First-principles data

[PBE] rhombohedral LaBiAl2O6 (R32), under biaxial strain of +1.5% in the (0001) plane: computed minimum vertical band gap = 2.647 eV